1. Ag2GeS3 (Cc): DFT-r2SCAN hole eff. mass (directional harmonic avg.) 0.513 m0
2. RhScAs(10-10) (P-62m), 17.0 Å slab: r2SCAN+SOC DOS near EF (about ±0.2 eV) 0.648 states/eV per atom